Calculated properties

[r2SCAN] Al at the (101̄1)[12̄10] symmetric tilt grain boundary in hcp Ru, Ru-site substitution, solute areal density 7.6 nm⁻²: closest Al-Ru approach = 2.52 Å, shortest Al–Al interatomic distance = 2.70 Å, Bader charge q_B of the Al impurity = 2.04 e, change in grain boundary normal expansion with respect to the clean boundary = -0.07 Å